Simulation summary

Crystal	System	Functional	Remark	Result
gallium mononitride	Fe<sub>i</sub> migration, path: the lowest for long-range travel within one plane, charge +1	HSE06	a rival form or path lies close; the supercell may bias an open shell's anisotropy; a loosely converged saddle; not checked against measurements	biaxial strain sensitivity of the activation energy for migration, (001) plane, tension positive 11 meV/%; lower limit over orientations of the slope of hopping barrier versus tensile strain, uniaxial loading along [100] -23 meV/%; largest (most positive) strain coefficient of the migration energy among orientations, under uniaxial tension along [100] 45 meV/%
amorphous oxide with a metal composition of In:Ga:Zn = 1:4:1	Ga atom (bonded to 5 O at 1.85 to 1.98 Å), quenched structure 3, no defects	r2SCAN	such values missed their lab check; a learned potential made the glass	⁷¹Ga C_Q 18.2 MHz; asymmetry parameter of the nuclear quadrupole interaction 0.01
amorphous In-Ga-O with In:Ga = 1:5	Ga atom (bonded to 4 O; 3.05 Å from the defect) at interstitial H (charge -1; as H on metal; nearest metals Ga at 1.9 Å, In at 1.9 Å, Ga at 3.0 Å, Ga at 3.2 Å and Ga at 3.5 Å)	HSE06 on r²SCAN geometries	such values missed their lab check; a learned potential made the glass; usually not the lowest form at this charge	⁷¹Ga C_Q -19.8 MHz
Y at the (10-12)[1-210] symmetric tilt grain boundary in hcp Ru	one solute atom per 0.69 nm²	RPBE	the same calculation in r2SCAN missed its lab check	lowest segregation energy, referenced to a substitutional site in bulk Ru (negative values favour segregation) -1.42 eV
gallium monoarsenide	tin incorporated on the gallium sublattice adjacent to an arsenic monovacancy (Sn<sub>Ga</sub>–V<sub>As</sub>), charge +1, spin 1/2, about Cs symmetry, nucleus: Sn with 3 As at 2.71 to 2.73 Å, part of the defect, 3.32 Å from the atom with the most spin	r²SCAN on HSE06 geometries	this charge is never the stable one; the isotropic part lacks core polarization	¹¹⁹Sn isotropic hyperfine parameter -2713 MHz; anisotropic part (A∥ − a)/2 of the ¹¹⁹Sn hyperfine interaction -52.9 MHz
amorphous Ga2O3	Ga atom (neighbours O at 1.83, 1.84, 1.88 and 1.91 Å; nearest metal Ga at 3.06 Å; 2.39 Å from the defect) at interstitial H (charge +1; as a hydroxyl; nearest metals Ga at 2.3 Å, Ga at 2.4 Å, Ga at 2.7 Å, Ga at 2.7 Å and Ga at 3.0 Å)	r2SCAN	not checked against measurements; a learned potential made the glass; without the cell's charged background, about 0.2 eV higher per unit of positive charge; with the core hole its sign may differ	Ga 1s XPS binding energy shift (initial-state approximation) referenced to the mean of all Ga sites in the defect-free film 0.55 eV; ΔE<sub>B</sub>(Ga 1s, initial state) with respect to the same site in the defect-free cell 0.56 eV
an N vacancy near the interface of SiO2 on the polar faces of GaN	3.9 Å into the GaN from interface 1, the Ga face, (0001), of GaN against SiO2	HISS	one site in one model; the same calculation in HSE06 missed its lab check	+3/+1 CTL relative to the GaN VBM 0.90 eV; +1/0 CTL relative to the GaN VBM 3.40 eV; 0/-1 CTL relative to the GaN VBM 3.40 eV
amorphous In-Zn oxide (In:Zn = 1:2)	O atom (bonded to 3 In and 1 Zn; 3.40 Å from the defect) at an O vacancy with two H 4.3 Å away (charge 0; as two H on metals; the missing O was bonded to 4 In; the metals nearest to the vacant site are In at 2.2 Å, In at 2.7 Å, In at 2.7 Å, In at 2.9 Å and Zn at 3.0 Å)	r2SCAN	not checked against measurements; a learned potential made the glass; includes a lasting rearrangement of the glass; with the core hole its sign may differ	O 1s XPS binding energy shift (initial-state approximation) referenced to the mean of all O sites in the defect-free film 0.41 eV; ΔE<sub>B</sub>(O 1s, initial state) with respect to the same site in the defect-free cell 0.12 eV